Simulation summary

A N interstitial defect (N_{i}) in 4H-SiC (4H polytype, neutral, 1 unpaired electron) was studied in HSE06 (remark: from a small supercell, whose images affect the defect strongly), where its distance from N to C (the nearest C) equals 1.37 Å, its stretching force constant between N and C (the nearest C) equals 37.6 eV/Å², its distance from N to Si (the nearest Si) equals 1.67 Å, its stretching force constant between N and Si (the nearest Si) equals 25.3 eV/Å², its distance from N to Si (the 2nd nearest Si) equals 1.71 Å and its stretching force constant between N and Si (the 2nd nearest Si) equals 20.3 eV/Å².

Within LAK on r2SCAN geometries, a Zn atom (bonded to 4 O; 4.00 Å from the defect) at interstitial H (charge -1; as a hydroxyl; nearest metals Ga at 2.2 Å, Ga at 2.3 Å, Ga at 2.6 Å, Zn at 2.7 Å and Ga at 2.8 Å) in InGaZnO4 (amorphous, quench rate = 270 K/ps) (remark: such values missed their lab check; a learned potential made the glass; metals trap two of the electrons, and in HSE06 such forms are almost never as stable as charge +1; includes a lasting rearrangement of the glass) is found to have a quadrupole coupling C_Q of ⁶⁷Zn of 37.5 MHz.

Within HSE06 ΔSCF, a Si atom (bonded to 4 N at 1.69 to 1.76 Å; 4.6 Å into the amorphous Si3N4 from the interface) in a stack of Si3N4 on GaN(1-100) (remark: atoms' shifts narrowly missed their lab check; one small model of the interface; the frozen core made Si's shifts 12% too large in test molecules) is found to have a core-level Si 2p binding-energy shift (relative to the mean line inside the amorphous Si3N4) of -0.31 eV.

An O atom (bonded to 2 In and 2 Zn at 1.95 to 2.19 Å) in In-Ga-Zn oxide (amorphous, 3:2:1 metal atomic ratio) (no defects, quench #1) was studied in r2SCAN (remark: such values missed their lab check; a learned potential made the glass), where its quadrupole coupling C_Q of ¹⁷O equals 1.60 MHz and its field-gradient asymmetry η equals 0.84.

the 8-formula-unit anatase TiO2 cell containing 2 Lu_Ti and 1 oxygen vacancy (V_O) (most favorable arrangement found, P1 symmetry, no external stress, a ≤ b in the ideal anatase frame) was studied in PBEsol on r2SCAN+rVV10 geometries (remark: not checked against measurements; the anatase cell is probably only metastable; the anatase cell is partly reconstructed), where its mean Born effective charge of O along a equals -2.58 e, its mean Born effective charge of O along b equals -2.47 e and its mean Born effective charge of O along c equals -2.59 e.

Within HSE06 on r2SCAN geometries, a Zn atom (bonded to 4 O at 1.96 to 2.17 Å) in amorphous Ga-Zn mixed oxide with a molar Ga-to-Zn ratio of 1:5 (no defects, quench #1) (remark: such values missed their lab check; a learned potential made the glass; the sign means little, as η is near 1) is found to have a quadrupole coupling C_Q of ⁶⁷Zn of -15.3 MHz.

an N-terminated rock-salt TiN(111) barrier layer of 11 atomic planes between fcc Rh(111) leads (bottom layer first, near-coincidence cell with 9, 7 and 9 surface unit cells, strain no more than 1.2%, twist angles between neighbouring crystals' close-packed directions θ_1 = 19°, θ_2 = 19°, leads mutually twinned) was studied in RPBE (remark: the same calculation in r2SCAN missed its lab check; an idealized interface), where its work of adhesion (between the TiN and the upper Rh) equals 1.26 J/m².

Within r2SCAN+rVV10, the reaction PH2* + H* → PH* + H2(g) (elimination from an adsorbed fragment; the group's H leaves with the other site's H) at the two atoms of one dimer (Ge-PH2 and Ge-H) on 2×1-reconstructed Si(001), otherwise H-terminated (slab model with a 2.36 nm² lateral cell) is found to have a zero-point correction to the activation barrier of -0.12 eV.

Within transition-state theory on optB88-vdW//r2SCAN+rVV10, the reaction O-H* + Ru(EtCp)2 → O-Ru(EtCp)* + EtCpH (Ru(EtCp)2 = bis(ethylcyclopentadienyl)ruthenium) at a full inhibitor layer of acetic acid (bound by AcOH + OH* → C2H3O2* + H2O; 3.4 per nm²), less one molecule per cell, on amorphous WO3 with 4.1 OH per nm² (a model of tungsten's native oxide) (1.46 nm² cell, gas at 10 Pa) (remark: not checked against measurements; one patch of a glass that a learned potential made; the separated products may be too high; with estimated vibrations) is found to have a Arrhenius activation energy of desorption of the gaseous product (250 °C) of 0.87 eV and a log10 of the rate constant of desorption of the gaseous product in s⁻¹ (250 °C) of 11.2.

Interstitial N in β-Si3N4 (P63/m) (in its lowest form at each charge) was studied in HSE06 (remark: the supercell may bias an open shell's anisotropy; not checked against measurements), where its lowest principal value of the elastic dipole (positive if it expands the crystal) (charge 0) equals 8.6 eV, its middle principal value of the elastic dipole (positive if it expands the crystal) (charge 0) equals 15.4 eV and its highest principal value of the elastic dipole (positive if it expands the crystal) (charge 0) equals 30.3 eV.

the gas-phase silylation NbCl5 + SiH4 → Nb(SiH3)Cl4 + HCl was studied in transition-state theory with Eckart tunneling on CCSD(T)//ωB97X-D3(BJ) (remark: not checked against measurements; its basis overbinds saddles with such heavy atoms, so the barrier is probably too low), where its log10 of the rate constant in cm³ molecule⁻¹ s⁻¹ (100 °C, high-pressure limit) equals -30.7, its log10 of the rate constant in cm³ molecule⁻¹ s⁻¹ (200 °C, high-pressure limit) equals -26.8, its log10 of the rate constant in cm³ molecule⁻¹ s⁻¹ (300 °C, high-pressure limit) equals -24.3 and its log10 of the rate constant in cm³ molecule⁻¹ s⁻¹ (400 °C, high-pressure limit) equals -22.5.

Within PBEsol, a rutile TiO2 supercell (8 formula units) with 1 Be and 2 Sb substituting for Ti atoms (energetically most favorable arrangement found, stress-free (P1), referred to the ideal rutile cell with a ≤ b) (remark: not checked against measurements; the rutile cell is partly reconstructed) is found to have a lattice constant a of 4.611 Å, a lattice constant b of 4.720 Å, a lattice constant c of 2.957 Å, a volume per formula unit of 32.18 Å³ and a largest deviation of a cell angle from 90° of 0.4 degrees.

Within PBE0-D3(BJ)//ωB97X-D3(BJ), the reaction Cr(PF3)3(g) + e⁻ → Cr(PF3)2⁺(g) + PF3(g) + 2e⁻ (remark: not checked against measurements; a ground state's spin is unsure) is found to have a thermochemical threshold energy at 0 K of 6.69 eV.

Within ωB97M-V/SMD//B3LYP-D4, the aqueous cleavage of the Sn-O bond of Sn(OH)3-OZn(OH)(H2O)2 (a cluster model of an oxide of In, Ga, Zn or Sn, such as IGZO or ITO) by H3PO4 (3 extra explicit H2O, [etchant] = 1 M, incoming ligand coordinates to the metal first) (remark: this method missed its lab check; the change with temperature is unreliable; the metal has fewer neighbors than in many solids, so may react far more easily than its film; the metal may hold too few waters; ωB97M-V's barriers on metals are below measured ones; forms with a further bridge, which can be much lower, were left out) is found to have a Gibbs energy barrier at 80 °C (largest rise from the reactants or any minimum reached first, even off the path) of 67.2 kJ/mol, a log10 of the Eyring rate per bond in s⁻¹ (80 °C, 1 mol/L of etchant) of 2.9, a Gibbs energy barrier at 160 °C (largest rise from the reactants or any minimum reached first, even off the path) of 70.3 kJ/mol and a log10 of the Eyring rate per bond in s⁻¹ (160 °C, 1 mol/L of etchant) of 4.5.

Within RPBE, HI adsorbed on bare Rh(111) (coverage 1.01 per nm², intact) (remark: at best metastable, as a reacted form is lower in r2SCAN+rVV10) is found to have a shortest bond from adsorbate I to surface Rh of 2.71 Å.

A surface Ru atom (bonded to 6 Al and 4 Ru, and to C and O of the adsorbate; 0.1 Å above the adsorbate-free surface's top heavy atom; one of 3 alike) beside intact adsorbed tricarbonyl(2,3-dimethylbutadiene)ruthenium on bare RuAl(110) (coverage 1.00 per nm²) was studied in r2SCAN+rVV10 (remark: at best metastable, as a reacted form is lower), where its shortest bond length Ru-Al equals 2.57 Å, its longest bond length Ru-Al equals 2.66 Å, its shortest bond length Ru-Ru equals 2.92 Å, its longest bond length Ru-Ru equals 3.04 Å, its bond length Ru-C (to the adsorbate) equals 2.17 Å and its bond length Ru-O (to the adsorbate) equals 2.22 Å.